First-principles data

A Ga atom (bonded to 4 O; 3.84 Å from the defect) at an O vacancy holding one H (charge +1; as H on metal; the missing O was bonded to 1 In and 2 Ga; nearest metals Ga at 1.8 Å, In at 2.3 Å, Ga at 3.0 Å, Ga at 3.6 Å and Ga at 3.7 Å) in amorphous In-Ga mixed oxide with a molar In-to-Ga ratio of 1:5 was studied in LAK on r²SCAN geometries (remark: such values missed their lab check; a learned potential made the glass; includes a lasting rearrangement of the glass; the sign means little, as η is near 1), where its ⁷¹Ga quadrupole coupling C_Q (eQV_zz/h) equals -19.3 MHz.
Within DD-PBE0 on HSE06 geometries, Ca on Ga's site next to In on Ga's site in wurtzite GaN (space group P63mc) (charge 0, spin 1/2, about C1 symmetry, nucleus: Ga with 4 N at 1.92 to 1.95 Å, 1.95 Å from the atom with the most spin) (remark: the isotropic part lacks core polarization) is found to have a gallium-69 contact hyperfine constant of -92.0 MHz and a ⁶⁹Ga anisotropic hyperfine parameter b (A∥ = a + 2b) of 1.67 MHz.
Within ωB97M-V/C-PCM//B3LYP-D4, the aqueous-phase Si-H cleavage reaction between HF and the SiH(SiH<sub>3</sub>)F-H cluster representing silicon (associative pathway, 3 additional explicit waters, etchant concentration 1 mol/L) (remark: this method missed its lab check) is found to have a Gibbs free energy of activation ΔG‡ at 25 °C for the greatest climb from the reactants or any previously reached minimum of 65.7 kJ mol⁻¹ and a log10 of the Eyring rate constant per bond (s⁻¹) at 25 °C and 1 M etchant of 1.3.
Within optB88-vdW//rev-vdW-DF2, Al(CH<sub>3</sub>)<sub>3</sub>(ads) on (Al,Ir)-terminated IrAl(110) with Cl preadsorbed at 7.8 nm⁻² (surface cell area 1.02 nm²) (remark: the same calculation in rev-vdW-DF2 missed its lab check on clean surfaces; the layer rearranges into a higher form than its reference, and a lower one may exist; it may split as it lands) is found to have an adsorption energy, with more negative values meaning stronger binding of -0.99 eV.
A vacancy–Nb defect pair (V<sub>O</sub>–Nb<sub>Zr</sub>) in monoclinic ZrO<sub>2</sub> (space group P2<sub>1</sub>/c, #14) (charge 0, spin 1/2, on the O site with 4 Zr at a mean 2.21 Å, about C1 symmetry, nucleus: Zr with 7 O at 2.05 to 2.28 Å, 3.41 Å from the atom with the most spin) was studied in r²SCAN on HSE06 geometries (remark: hardly checked against measurements for such a metal; the isotropic part is numerically unsure by about 3 MHz; the isotropic part lacks core polarization; in a test radical the isotropic part was over 25% off the all-electron value), where its a<sub>iso</sub>(⁹¹Zr) equals -6.73 MHz.
Within r²SCAN+rVV10, the reaction Ga-O + NH3 → Ga-NH2 + H-O of one molecule with one Ga-O bond in Ga<sub>2</sub>O<sub>3</sub> in non-crystalline form (one scissile bond of 1.78 Å selected for a low-lying transition state, with 4 O around the target Ga and 2 Ga around the leaving O, whose other bond is at 140° to it) (remark: barely checked against measurements; a learned potential made the glass; other bonds change too; probably about 0.2 eV too low, to judge by coupled cluster on molecules; the search is unsure in glasses with a metal; the attacked bond doesn't fully break) is found to have an energy of the transition state with respect to the separated reactants (free molecule and glass) of 0.21 eV and an activation energy E<sub>a</sub> from the lowest-energy pre-reaction state at the bond of 0.42 eV.
an unsaturated bond on a Si atom bonded to three O atoms, close to the interface of SiO<sub>2</sub> on Si<sub>0.5</sub>Ge<sub>0.5</sub>(001) strained to match Si (3.6 Å into the amorphous SiO2 from interface 2, total charge 0, reaction: Si-Cl + H2O → Si-OH + HCl) was studied in DFT (r2SCAN) (remark: one path at one site in one model; the reactants have a lower arrangement; not checked against measurements), where its relative energy of the initial configuration (zero: neutral passivated defect alone + gaseous H<sub>2</sub>O) equals -0.14 eV.
Within harmonic transition-state theory on r²SCAN+rVV10//rev-vdW-DF2, the reaction Cu(hfac)(vtms)* + H* → Cu(vtms)* + Hhfac* on Al/Cu-terminated θ-CuAl2(101) (Hhfac: hexafluoroacetylacetone (enol), hfac: hexafluoroacetylacetonate, vtms: vinyltrimethylsilane, SiC5H12) (remark: the same calculation in rev-vdW-DF2 missed its lab check on barriers; only an estimate, as no saddle converged) is found to have a log10(k<sub>f</sub>/s⁻¹) at 200 °C, per site at unit coverages of 1.1, a log10(k<sub>f</sub>/s⁻¹) at 300 °C, per site at unit coverages of 3.3, a log10(k<sub>f</sub>/s⁻¹) at 400 °C, per site at unit coverages of 4.8 and a log10(k<sub>rev</sub>/s⁻¹) at 300 °C, per site at unit coverages of 0.3.